DFT results

When the reaction HfCl4 → HfCl3* + Cl* at a full inhibitor layer of bis(dimethylamino)dimethylsilane (bound by SiMe2(NMe2)2 → SiC6H17N2* + ½ H2; 0.7 per nm²) on clean (0001) facet of Co (cell footprint 1.47 nm²) is calculated with r²SCAN+rVV10, the atoms-in-molecules (AIM) charge of the reacting Co atom at the transition state is 0.06 e, the atoms-in-molecules (AIM) charge of the reacting Hf atom at the transition state is 2.07 e and the atoms-in-molecules (AIM) charge of the reacting Cl atom at the transition state is -0.60 e.
When the reaction BuSH → C4H8* + HS* + H* (in which further bonds part too; BuSH = butanethiol) on clean CoSi2(111) terminated by a Si-Co-Si trilayer (cell footprint 1.10 nm²) is calculated with r²SCAN+rVV10 (remark: a structure isn't fully relaxed), the atoms-in-molecules (AIM) charge of the reacting Co atom at the transition state is -0.74 e, the atoms-in-molecules (AIM) charge of the reacting Si atom at the transition state is 0.85 e, the atoms-in-molecules (AIM) charge of the reacting C atom at the transition state is -0.04 e and the atoms-in-molecules (AIM) charge of the reacting S atom at the transition state is -0.51 e.